Simulation summary

We ran r2SCAN ΔSCF on r2SCAN+rVV10 geometries on an N atom (in C4H10N; bonded to 2 C, and to Ti of the surface) of the adsorbed product of the step Ta(NtBu)(NEt2)3 → Ta(NtBu)(NEt2)2* + NEt2* on bare TiN (100) substrate (coverage 0.86 × 10¹⁴ cm⁻²) (remark: not checked against measurements; the product may have lower forms; the hole is probably overscreened in this small cell) and found that its core-level N 1s binding-energy shift (relative to N bonded to 2 C and Ta in gaseous Ta(NtBu)(NEt2)3, after adding the adsorbate-free surface's work function) is -2.24 eV and its final-state (screening) part of the N 1s shift (relative to N bonded to 2 C and Ta in gaseous Ta(NtBu)(NEt2)3, after adding the adsorbate-free surface's work function) is -1.83 eV.
We ran RPBE on a single Zr adatom at a close-packed step on vicinal V(110) (remark: the same calculation in r2SCAN+rVV10 missed its lab check on barriers) and found that its hopping barrier on the upper terrace is 0.118 eV, its barrier for descending the step by a hop, from its upper edge is 1.250 eV, its Ehrlich-Schwoebel barrier by a hop (descent saddle less terrace saddle) is 1.318 eV, its barrier for descending the step by exchange, from its upper edge is 0.365 eV and its Ehrlich-Schwoebel barrier by exchange (descent saddle less terrace saddle) is 0.433 eV.
When ZrN (Fm3̄m) ((110) biaxial tension, equal in-plane strains, zero out-of-plane normal stress) is calculated with RPBE (remark: not checked against measurements; in r2SCAN an instability sets in before the peak), the ideal biaxial strength (first peak of the true stress) is 45.7 GPa and the engineering biaxial strain at the peak stress is 24 %.
We ran r2SCAN with HSE06 band edges on a Ce dopant on a Ga site in ordered Ga₀.₇₅Al₀.₂₅P (P4̄3m) (ordered structure, atoms exchanged with the bulk elements) (remark: not checked against measurements) and found that its formation energy with Fermi level in mid gap is 0.52 eV and its most stable charge with Fermi level in mid gap is 0.00 e.
We ran HISS + transition-state theory with a kT/h prefactor on V_O near the a-SiO₂/β-Ga₂O₃(2̄01) interface (2.9 Å into the β-Ga2O3 from interface 1, total charge +2, reaction: H in the O vacancy + H on a nearby anion → the vacancy + H2) (remark: one path at one site in one model; not checked against measurements) and found that its log10 of the zero-point-corrected forward rate per second (at 125 °C) is 6.2, its log10 of the zero-point-corrected forward rate per second (at 400 °C) is 9.2, its log10 of the zero-point-corrected reverse rate per second (at 125 °C) is 7.4 and its log10 of the zero-point-corrected reverse rate per second (at 400 °C) is 9.9.
We ran PBEsol ΔSCF on r2SCAN+rVV10 geometries on a surface Ge atom (bonded to 3 Ge, and to Cl of the adsorbate; 0.6 Å below the adsorbate-free surface's top heavy atom; one of 3 alike) beside reacted GeCl4 (split into Cl2Ge (on Ge) and 2 × Cl (on Ge)) on pristine p(2×2)-reconstructed Ge(100) with buckled dimers (coverage 0.78 × 10¹⁴ cm⁻²) (remark: its lab check passed, but had no case like this; a 3p hole stands in for the 3d one; other products may be lower) and found that its core-level Ge 3d5/2 binding energy (from the vacuum level of the adsorbate-free surface, calibrated to one measured line) is 34.24 eV and its core-level Ge 3d5/2 binding-energy shift (relative to the substrate's own line) is 0.42 eV.
We ran r²SCAN on O interstitial near the amorphous HfO₂/amorphous InGa₃Zn₂O₈ interface (amorphous HfO₂ layer, 0.7 Å away from interface 1, bonded to 2 oxygen when the charge is +2, and to 2 hafnium and 2 zinc when it is -2) (remark: one site in one model; includes a wider rearrangement of the stack; not converged with the cell's size; the same calculation in HSE06 missed its lab check) and found that its effective correlation energy U (charge +1) is 0.29 eV, its effective correlation energy U (charge 0) is 0.65 eV and its effective correlation energy U (charge -1) is -0.44 eV.
When an Ir dopant on a Ga site in zinc-blende GaP (F4̄3m) (spin magnetic moments of 3 and 2 μB in charge states -1 and -2, respectively) is calculated with HISS + one-dimensional multiphonon theory with HSE06 coupling (remark: the spin is unsure; from an extrapolated curve; such values missed their lab check badly, and real capture can be far faster), the direct multiphonon capture cross-section at 300 K (electron capture at charge -1) is 5.9e-17 cm².